{"formula": "HfTa14Nb", "sg": "Cmmm, orthorhombic", "xc": "DFT (r2SCAN)", "λ at the reflectance dip [nm]": 530, "reflectance R(λ_dip) [%]": 35}
{"formula": "Li8TaO6", "sg": "P-1, triclinic", "xc": "GW (G0W0 from r²SCAN)", "computed direct gap Eg^dir [eV]": 2.53, "VBM quasiparticle weight Z": 0.76, "spectral weight of the quasiparticle peak at the CBM": 0.78}
{"formula": "Cs3K2PuF9", "sg": "P-3m1, trigonal", "xc": "r²SCAN+U", "average Bader charge of Cs [e]": 0.91, "average Bader charge of K [e]": 0.88, "average Bader charge of Pu [e]": 2.72, "average Bader charge of F [e]": -0.80}
{"formula": "KPbBr3", "sg": "Cmcm, orthorhombic", "xc": "r²SCAN+rVV10", "density-of-states mass of conduction electrons [m_e]": 0.86, "NC (300 K) [cm⁻³]": 2e+19, "energy offset of the second conduction band from the first [eV]": 0.00, "hole effective mass mh* [m_e]": 0.82, "valence band DOS mass [m_e]": 1.3, "valence band effective density of states Nv at 300 K [cm⁻³]": 3.6e+19}
{"formula": "La2YAg2", "sg": "P4/mbm, tetragonal", "xc": "DFT (r2SCAN)", "mean atomic volume [Å³ per atom]": 29.2}
{"formula": "CsCo2As2", "sg": "I4/mmm, tetragonal", "xc": "DFT (r2SCAN)", "average Bader charge of Cs [e]": 0.72, "average Bader charge of Co [e]": 0.13, "average Bader charge of As [e]": -0.49}
{"formula": "Ca2Cu4InGa3", "sg": "P-4m2, tetragonal", "xc": "DFT (r2SCAN)", "enthalpy of formation [eV atom⁻¹]": -0.31}
{"formula": "Y3Se4", "sg": "C2/m", "xc": "r²SCAN+rVV10", "DOS at the Fermi level [per eV per atom]": 0.33}
{"formula": "Cu8In3Sn", "sg": "R3m", "case": "119Sn Mössbauer spectrum", "xc": "DFT (r2SCAN)", "Sn isomer shift relative to CaSnO3 or SnO2 [mm/s]": 2.00, "quadrupole splitting (QS) at the Sn site [mm/s]": 0.02}
{"formula": "Ba2LaIr3O12", "sg": "R-3m, rhombohedral", "xc": "DFT (r2SCAN)", "bulk modulus B0 [GPa]": 114}
{"formula": "C8H10N4OS2", "sg": "P21, monoclinic", "xc": "hybrid DFT (HSE06)", "computed direct gap Eg^dir [eV]": 2.35, "computed fundamental gap including spin–orbit effects [eV]": 2.35}
{"formula": "Y3Ir8Cu", "sg": "R3m, rhombohedral", "xc": "DFT (r2SCAN)", "average Bader charge of Y [e]": 1.78, "average Bader charge of Ir [e]": -0.70, "average Bader charge of Cu [e]": 0.28}